First-principles data

| formula | system | method | remark | lower limit of log10(uptake rate on oxidized Cu / uptake rate on SiOCH) at 150 °C | log10(r_ox-Cu/r_SiOCH) upper bound (150 °C) |
|---|---|---|---|---|---|
| OH-terminated Cu₂O(100) (5.6 bridging groups per nm², a model for native Cu oxide) relative to methyl-terminated amorphous SiO₂ (2.8 Si-CH₃ and 1.4 OH per nm², a model for SiOCH) | initial uptake of bis(ethylcyclopentadienyl)ruthenium after the inhibitor acetylacetone (enol) (100 Pa; a full layer wherever it stays), p_precursor = 10 Pa | transition-state theory on optB88-vdW//r2SCAN+rVV10 (no better than guessing on published processes) | r2SCAN+rVV10 missed its lab check on sticking probabilities; first steps on ideal surfaces, not a film's selectivity; one patch of a glass that a learned potential made; the limits are for a further step that takes 1 s or no time; the slab may have a lower form; this approach missed its lab check on selectivity; uptake on SiOCH may be too high; uptake on oxidised Cu may be too low | -21.0 | -10.8 |